First-principles data

PBEsol gives CsLiI2 (P4/nmm) an enthalpy of formation of -1.56 eV per atom. rev-vdW-DF2 gives neutral antisite Nb on the Ta sublattice (Nb(Ta)) in ordered Ta0.5Nb0.5Mo3 (#123) (32-atom cell) a density of electronic states g(E) within roughly 0.4 eV on either side of the Fermi level of 0.539 states/eV per atom. PET-OMat-S (machine-learned potential) predicts that a Ni dopant on an Al site (Ni(Al)) (site 3 of 4) in CaY3Al8 (#160) (1 in 32) has an energy of substitution of -0.11 eV. r2SCAN gives RhCo3Al4 (#123) (remark: doubtful: the cells may be in different spin or electronic states, so their differences needn't come from the stated change) a density of electronic states g(E) within roughly 0.4 eV on either side of the Fermi level of 0.425 states/eV per atom.